{"compound": "amorphous In-Zn mixed oxide with a molar In-to-Zn ratio of 1:5", "system": "O atom (bonded to 2 In and 2 Zn; 3.74 Å from the defect) at interstitial H (charge -1; as H on metal; nearest metals Zn at 1.7 Å, In at 1.9 Å, Zn at 2.7 Å, Zn at 2.8 Å and Zn at 3.0 Å)", "method": "HSE06 on r2SCAN geometries", "remark": "such values missed their lab check; a learned potential made the glass; usually not the lowest form at this charge; includes a lasting rearrangement of the glass", "electric quadrupole coupling constant C_Q of the O-17 nucleus [MHz]": -3.00}